Simulation summary

| Crystal | Symmetry | System | Functional | Result |
|---|---|---|---|---|
| hexagonal RbMg(CO3)F | P-62m, No. 189 | - | DFT-r2SCAN | second-order elastic constant C11 140 GPa; second-order elastic constant C12 63.0 GPa; second-order elastic constant C13 33.3 GPa; second-order elastic constant C33 110 GPa; second-order elastic constant C44 20.2 GPa |
| Ba3NbP3O | Pnma | at 300 K | r2SCAN+rVV10 | lattice thermal conductivity along the a axis within a single 100 nm grain 1.8 W m⁻¹ K⁻¹; grain-interior phonon thermal conductivity parallel to b at 100 nm grain size 1.8 W m⁻¹ K⁻¹; κ_L ∥ c (within one 100 nm grain) 0.91 W m⁻¹ K⁻¹ |